DFT results

quartz (silicon(IV) oxide) (No. 154), Si-site Hf paired with an interstitial Na atom, charge 0, spin 1/2, about C1 symmetry, nucleus: Hf with 4 O at 1.95 to 2.03 Å, part of the defect and with the most spin | DD-PBE0 on HSE06 geometries (remark: hardly checked against measurements for such a metal; this charge is never the stable one; the orbital term is left out, and may be large; the isotropic part lacks core polarization) | isotropic ¹⁷⁷Hf hyperfine coupling a: 640 MHz | axial ¹⁷⁷Hf hyperfine coupling b (A∥ = a + 2b): 5.20 MHz
amorphous In-Ga-Zn oxide (In:Ga:Zn = 1:1:4), H atom (neighbours In at 1.78 Å (which has 4 O), In at 2.10 Å (4 O), Zn at 2.19 Å (4 O); nearest O at 2.28 and 2.66 Å) at an O vacancy holding two H (charge 0; as two H on metals; the missing O was bonded to 1 In, 1 Ga and 2 Zn; nearest metals Ga at 1.8 Å, Zn at 2.1 Å, In at 2.4 Å, Zn at 2.6 Å and Ga at 3.3 Å) | r²SCAN (remark: such values missed their lab check, which had only other elements; a learned potential made the glass) | quadrupole coupling C_Q of ²H: 0.047 MHz | field-gradient asymmetry η: 0.57
EtSH adsorbed on bare amorphous HfO2, coverage 0.84 per nm², reacted: split into C2H5S (on Hf) and H (on O), 1 S-H bond opened | r2SCAN+rVV10 (remark: not checked against measurements; one small patch, and a learned potential made the glass; other products may be lower) | reactive adsorption energy from the gas (negative if exothermic): -2.15 eV
transition state for conversion of SiHF₂N(CH₃)₂ and HF into SiF₃N(CH₃)₂ and H₂ by homogeneous vapor-phase protonolysis, on the S = 0 spin surface | ωB97X-D3(BJ) | H-H distance (forming bond): 0.99 Å | H-H Mayer bond order (forming bond): 0.43
wurtzite AlN (P63mc), Sc on Al's site next to Ti on Al's site, charge 0, spin 1/2, about Cs symmetry, nucleus: Al with 4 N at 1.88 to 1.91 Å, 3.02 Å from the atom with the most spin | PBEsol on HSE06 geometries (remark: the isotropic part lacks core polarization) | isotropic ²⁷Al hyperfine coupling a: 34.9 MHz | axial ²⁷Al hyperfine coupling b (A∥ = a + 2b): 1.10 MHz
single Bi adatom at a densely packed step edge of Mo(110) | transition-state theory on PBEsol with r2SCAN+rVV10's prefactor (remark: the same calculation in r2SCAN+rVV10 missed its lab check on barriers) | rate per path of hopping on the terrace (25 °C): 2900 s⁻¹ | rate per path of hopping on the terrace (100 °C): 160000 s⁻¹ | rate per path of hopping on the terrace (250 °C): 1.6e+07 s⁻¹ | rate per path of hopping on the terrace (400 °C): 2e+08 s⁻¹
β-Si₃N₄(0001) with NH₂ and NH coverages of 6.0 and 6.0 nm⁻², band of the symmetric Si-N stretch of NH bonded to two Si (mixed with the skeletal bend at Si bonded to C, N and two O; antisymmetric Si-O stretch of O bonded to C and Si; the higher in wavenumber of 2 such; one mode per cell) at the reacting site after the step N-H* + Si(nPr)(OMe)3 → N-Si(nPr)(OMe)2* + MeOH, cell covering 1.5 square nanometres | r2SCAN+rVV10 (remark: such values missed their lab check in r2SCAN+rVV10; the product may have lower forms) | harmonic wavenumber: 813 cm-1
GeAsSe (No. 52), Se-site Te | r2SCAN+rVV10 (remark: this charge state isn't settled) | distance from the Te atom to its nearest neighbour, Ge (charge -2): 2.56 Å | displacement of the Te atom from the lattice site (charge -2): 0.18 Å
AlEt3 adsorbed on hydroxylated bixbyite Y2O3(111), with 3.1 bridging OH per nm², molecular adsorbate, areal density 0.52 nm⁻² | rev-vdW-DF2//r2SCAN+rVV10 (remark: not checked against measurements; counts from the monomer, though the vapour can be largely dimers) | adsorption energy (negative if bound): -2.45 eV
reaction Rh(C2H4)2(acac)* → Rh(C2H4)(acac)* + C2H4* on Rh(111) precovered with 23.5 B per nm², 1.57 nm² cell, acac: acetylacetonate | optB88-vdW//rev-vdW-DF2 (remark: the same calculation in rev-vdW-DF2 missed its lab check on clean surfaces' barriers; the layer has a lower arrangement that the search missed; the surface itself rearranges; the search may have missed a lower arrangement of the layer; it binds differently on the clean surface; the clean surface's value is doubtful) | energy of the transition state less that on the clean surface, both relative to the gas: 0.32 eV
amorphous indium gallium zinc oxide with an atomic ratio of In:Ga:Zn = 2:3:1, O atom (bonded to 1 In and 3 Ga; to 1 In and 2 Ga without the defect; 3.44 Å from the defect) at interstitial H (charge -1; as a hydroxyl; nearest metals Zn at 2.3 Å, Zn at 2.4 Å, In at 2.6 Å, Ga at 2.6 Å and Ga at 2.7 Å) | LAK on r2SCAN geometries (remark: such values missed their lab check; a learned potential made the glass; metals trap two of the electrons, and in HSE06 such forms are almost never as stable as charge +1; includes a lasting rearrangement of the glass) | quadrupole coupling C_Q of ¹⁷O: -1.92 MHz
Ir (iridium) (No. 225), cleavage fracture on a (111) plane decorated with Ca_Ir substitutional defects, Ca at the cleaved surface after relaxation, Ca areal density 3.91 nm⁻², i.e. 1 per 4 in-plane primitive cells, uncharged cell, interlayer spacing 2.22 Å at the cut | r²SCAN | Bader charge of Ca: 1.39 e | shortest Ca-Ir distance: 2.955 Å | height of Ca above the outermost host atom: 1.16 Å